{"compound": "KYSTe", "space_group": "R3m", "method": "vdW-DF-cx", "E_f [eV atom⁻¹]": -1.71}